Computed values

## ZrSeTe (P3m1), +2.4% biaxial strain in the (0001) plane
r2SCAN+rVV10 results
ε<sub>⊥</sub> (normal to the (0001) plane): -1.339 %

## B7As3Sb4 (R3), -2.4% biaxial strain in the (0001) plane
HSE06 results
ε<sub>⊥</sub> (normal to the (0001) plane): 0.638 %

## Ag1 In9 Ni5 (P31m), -1% biaxial strain in the (0001) plane
r2SCAN results
ε<sub>⊥</sub> (normal to the (0001) plane): 0.611 %

## PbHg3SSe3 (P3m1), -4.5% biaxial strain in the (0001) plane
HSE06 results
ε<sub>⊥</sub> (normal to the (0001) plane): 3.775 %

## Mo1 Se4 Te2 W2 (P3m1), +0.75% biaxial strain in the (0001) plane
HSE06+D3 results
ε<sub>⊥</sub> (normal to the (0001) plane): -0.249 %

## K4CdCl6 (R-3c), -1.5% biaxial strain in the (0001) plane
HSE06 results
ε<sub>⊥</sub> (normal to the (0001) plane): 0.886 %

## Cu1 Ge2 La2 Ni1 (P-6m2), -1% biaxial strain in the (0001) plane
PBEsol results
ε<sub>⊥</sub> (normal to the (0001) plane): 0.931 %

## Ga7AlSe5S3 (P3m1), +1.5% biaxial strain in the (0001) plane
HSE06+D3 results
ε<sub>⊥</sub> (normal to the (0001) plane): -1.074 %